Calculated properties

PBEsol ΔSCF on r2SCAN+rVV10 geometries gives a surface Rh atom (bonded to 9 Rh, and to N and Hf of the adsorbate; 0.2 Å above the adsorbate-free surface's top heavy atom; one of 2 alike) beside the adsorbed product of the step Hf(NMe2)4 → Hf(NMe2)3* + NMe2* on bare Rh(111) slab (coverage 1.01 per nm²) (remark: its lab check passed, but had no case like this; the product may have lower forms) a core-level Rh 3d5/2 binding energy (from the Fermi level, calibrated to one measured line) of 307.11 eV and a core-level Rh 3d5/2 binding-energy shift (relative to the substrate's own line) of -0.11 eV.